{"compound": "TiIrRhGa", "space_group": "F-43m", "method": "PBEsol", "remark": "doubtful: the cell is unstable against strain in DFT", "elastic constant C11 [GPa]": 144.4, "elastic constant C12 [GPa]": 277.8, "elastic constant C44 [GPa]": 103.5}
{"compound": "TaPt", "space_group": "P4/mmm", "method": "EAM (force field)", "remark": "doubtful: it relaxed to a cell whose proportions differ from the given one's by over 8%", "elastic constant C11 [GPa]": 350.8, "elastic constant C12 [GPa]": 91.98, "elastic constant C13 [GPa]": 151.4, "elastic constant C33 [GPa]": 243.7, "elastic constant C44 [GPa]": 40.60}
{"compound": "V4PdZn", "space_group": "P4/mmm", "method": "PBEsol", "remark": "doubtful: the cell is unstable against strain in DFT", "elastic constant C11 [GPa]": 320.4, "elastic constant C12 [GPa]": 122.2, "elastic constant C13 [GPa]": 126.3, "elastic constant C33 [GPa]": 303.5, "elastic constant C44 [GPa]": 64.68}
{"compound": "K2MoF5", "space_group": "P4/mmm", "method": "PET-OMat-S (machine-learned potential)", "remark": "not the ground state", "elastic constant C11 [GPa]": 30.16, "elastic constant C12 [GPa]": 5.17, "elastic constant C13 [GPa]": 5.29, "elastic constant C33 [GPa]": 131.9, "elastic constant C44 [GPa]": -5.30}
{"compound": "NaCdPSe4", "space_group": "I-4", "method": "PBEsol", "remark": "doubtful: the cell is unstable against strain in DFT", "elastic constant C11 [GPa]": 26.39, "elastic constant C12 [GPa]": 14.08, "elastic constant C13 [GPa]": 16.65, "elastic constant C33 [GPa]": 21.80, "elastic constant C44 [GPa]": -5.07}
{"compound": "VNi", "space_group": "Pm-3m", "method": "HSE06", "remark": "doubtful: the cell is unstable against strain in DFT", "elastic constant C11 [GPa]": 159.8, "elastic constant C12 [GPa]": 379.9, "elastic constant C44 [GPa]": -24.07}
{"compound": "AgBSe2", "space_group": "I-42d", "method": "PET-OMAD-S (machine-learned potential)", "remark": "doubtful: the cell is unstable against strain in DFT", "elastic constant C11 [GPa]": 119.4, "elastic constant C12 [GPa]": 75.53, "elastic constant C13 [GPa]": 67.38, "elastic constant C33 [GPa]": 88.21, "elastic constant C44 [GPa]": -105.9}
{"compound": "Rb2Li2OBr2", "space_group": "I4/mmm", "method": "PBEsol", "elastic constant C11 [GPa]": 36.12, "elastic constant C12 [GPa]": 36.94, "elastic constant C13 [GPa]": 3.76, "elastic constant C33 [GPa]": 28.84, "elastic constant C44 [GPa]": 5.80}